DFT results

With PBE0, we obtain for Ca on Hf's site next to Ca on Hf's site in monoclinic HfO2 (P21/c) (remark: the host may rearrange around Ca_Hf–Ca_Hf(0); the host may rearrange around Ca_Hf(0)) a binding energy (positive if they attract) (Ca_Hf(0) + Ca_Hf(0) → Ca_Hf–Ca_Hf(0)) of 0.36 eV.